First-principles data

Compound & Space group & Theory & Formation energy [eV atom⁻¹] \\
\hline
Ba2ZrS4 & I4/mmm & DFT-r2SCAN & -2.23 \\
spinel cadmium indium oxide & - & DFT-r2SCAN & -1.70 \\